Calculated properties

compound & symmetry & system & theory & remark & result & experiment \\
\hline
orthorhombic SrCuO$_2$ & - & indium at the strontium position, 1 of 8 replaced & MACE-MPA-0 (machine-learned potential) & - & substitution energy 3.70 eV & - \\
Sr-Rh-Zn compound Sr$_3$Rh$_2$Zn & R$\bar{3}$c & lanthanum at the strontium position, 1 of 12 replaced & DFT-HSE06 & - & substitution energy -0.95 eV & - \\
YHf2Zr3N6 & C2/m & (100) surface, 13.7 Å film & DFT-r2SCAN & - & nearest-neighbor distance averaged over all atoms 2.225 Å; vertical distance between the film's topmost and bottommost nuclei 11.67 Å; smallest interatomic separation 2.101 Å & - \\
Ni$_3$Sb$_4$O$_6$F$_6$ & I$\bar{4}$3m & nitrogen at the oxygen position, 1 of 12 replaced & DFT-HSE06 & not the ground state & theoretical maximum gap around the Fermi energy 1.632 eV; theoretical energy of the lowest unoccupied state relative to the highest occupied state 1.632 eV; largest single-site spin moment (m$_{max}$) 1.797 μB & - \\
Ba$_3$Rh$_2$BiO$_9$ (barium rhodium bismuth oxide) & P$\bar{3}$m1 & neutral oxygen vacancy (next to 1 Rh), 30-atom host supercell & DFT-r2SCAN & - & net spin magnetic moment per cell 4 μB; largest single-site spin moment (m$_{max}$) 0.730 μB & - \\
Ru-Rh-Pd compound RuRh$_2$Pd & P4/mmm & - & DFT-PBEsol & - & elastic constant C$_{13}$ 196.2 GPa; elastic constant C$_{33}$ 415.8 GPa; elastic constant C$_{44}$ 163.7 GPa; isotropic Poisson ratio (VRH) 0.272; v$_L$ (polycrystal) 6.158 km s⁻¹; transverse sound velocity v$_t$ of the polycrystalline aggregate 3.445 km s⁻¹ & - \\
NaLuPo$_2$ & R$\bar{3}$m & (11$\bar{2}$0)-oriented surface, 8.8 Å slab & optPBE-vdW & doubtful: it includes the strain energy of another functional's geometry & surface energy σ 0.51 J/m^2 & - \\
B2 MnPd & Pm-3m & - & DFT-r2SCAN & not the ground state & a-axis length 3.112 Å & a = 3.16 Å (β, CsCl type, approximate) \\
AgCuS (silver copper sulfide) & Pnma & (1 0 0)-oriented surface, 4.0 Å slab & DFT-r2SCAN & - & ionization potential (IP) 3.35 eV & - \\
La-Ir-Pt-Ga compound LaIrPtGa$_2$ & Cmme & germanium at the gallium position (5-fold site), 1 of 12 replaced & DFT-r2SCAN & - & substitution energy -0.15 eV & - \\
BaRuRhP$_2$ (barium ruthenium rhodium phosphide) & I$\bar{4}$m2 & (1 0 0)-oriented surface, 4.0 Å slab & DFT-HSE06 & - & theoretical E$_g$ 0.00 eV & - \\
Hf$_4$Fe$_4$Ir$_2$Rh$_2$Al$_3$In & Fmm2 & - & TPSS & doubtful: it includes the strain energy of another functional's geometry & ΔE$_{mix}$ vs. P$\bar{4}$m2 Hf$_2$Fe$_2$IrRhAl$_2$ and P$\bar{4}$m2 Hf$_2$Fe$_2$IrRhIn$_2$ 4.680 meV per atom & - \\